Compound & Space group & System & Functional & Remark & Result \\
\hline
TiB2 & P6/mmm & H trapped at a vacancy of Ti, H next to 1 B, including the vacancy's formation, H taken from H2 gas, removed Ti referred to the pure element & r2SCAN+rVV10 on rescaled r2SCAN geometries & not checked against measurements & solution energy (without zero-point energy) 5.63 eV; solution energy (with zero-point energy from r2SCAN) 5.70 eV \\
gas-phase ion-pair formation e⁻ + Hf(NMe2)2(OH) → Hf(NMe2)(OH)⁺ + NMe2⁻ + e⁻ & - & - & B2GP-PLYP-D3(BJ)//ωB97X-D3(BJ) & not checked against measurements & thermochemical threshold energy at 0 K 9.34 eV \\
m-HfO2 & - & Hf-site Y, charge +1, spin 1, about C1 symmetry, nucleus: Hf with 7 O at 2.04 to 2.22 Å, 2.14 Å from the atom with the most spin & r2SCAN on HSE06 geometries & a lower, rearranged state exists & net spin on the atom (in its Voronoi cell) -0.015 electrons \\
hydrogen-passivated silicon (110) surface outside the reaction site & - & reaction SiH3* + H* → SiH2* + H2(g) (elimination from an adsorbed fragment; the group's H leaves with the other site's H) at two bonded surface atoms (Si-SiH3 and Si-H), surface cell area 1.25 nm² & HSE06-D3(BJ)//r2SCAN+rVV10 with a ωB97M-V cluster correction & not checked against measurements; the path's product lies well above the lowest & reaction energy (to the separated products) 2.81 eV; reaction energy (to the adsorbed products, before desorption) 2.74 eV; desorption energy of the gaseous product 0.06 eV \\
zincblende Al0.67Sc0.33N with 16.7% Y cation substitution & - & fully relaxed, single Al24Sc16Y8N48 SQS & DFT-LDA & not checked against measurements & energy relative to the wurtzite phase 157.1 meV per formula unit \\
SiO2/Si(001) (model 3) & - & Si dangling bond (backed by three Si, a model of the Pb1 centre) near the interface, 1.0 Å into the Si from interface 1, total charge +1, reaction: Si-H → bare Si + H in a nearby bond & hybrid DFT (HSE06) & one path at one site in one model; this method missed its lab check & reverse barrier 0.51 eV \\
Ge(100) 2×1 with both atoms of every dimer bearing one Cl & - & etch step (*Ge)2GeCl2 → the surface without it + GeCl2(g) (GeCl2 leaving; once the site has reacted with 1 Cl2), surface unit cell of 1.28 nm² & transition-state theory on HSE06-D3(BJ)//r2SCAN+rVV10 & r2SCAN+rVV10 missed its lab check on barriers; a lower path may exist; includes the strain of a crowded layer; the products lie above the transition state & log10 of the rate constant of crossing the barrier in s⁻¹ (25 °C) -1.0; log10 of the rate constant of crossing the barrier in s⁻¹ (250 °C) 5.3; log10 of the rate constant of crossing the barrier in s⁻¹ (600 °C) 8.7 \\
SiI3CH2CHCH2(ads) → CH2CHCH2(ads) + SiI3(ads) on NiSi2(111) with Si termination & - & - & harmonic transition-state theory on r2SCAN+rVV10//rev-vdW-DF2 & the same calculation in rev-vdW-DF2 missed its lab check on barriers; only an estimate, as no saddle converged & log10 of the forward rate constant in s⁻¹ (200 °C) 0.1; log10 of the forward rate constant in s⁻¹ (300 °C) 2.7; log10 of the forward rate constant in s⁻¹ (400 °C) 4.5; log10 of the backward rate constant in s⁻¹ (300 °C, per site at unit coverages) -3.7; log10 of the reaction probability per collision from the gas (300 °C) -5.1 \\